DFT results

Formula & System & Functional & Electronic DOS in a window of about ±0.2 eV centered on the Fermi energy [states/eV per atom] & Average Fermi velocity [10⁵ m/s] \\
\hline
α-MoB$_2$ & 12 GPa & DFT (PBE) & 0.478 & 6.623 \\